DFT results

[r²SCAN with HSE06's shift] amorphous hafnium lanthanum oxynitride (La/(Hf+La) = 0.38, N/(N+O) = 0.5) (remark: a learned potential made the glass): calculated optical band gap (Tauc) = 3.30 eV, optical constant n at 633 nm = 2.418
[a learned potential] amorphous Al₀.₅₆Y₀.₃₆Si₀.₀₈O₁.₅₄: volumetric mass density = 3.797 g/cm³, atom density = 78.49 atoms/nm³, average cation coordination number = 5.109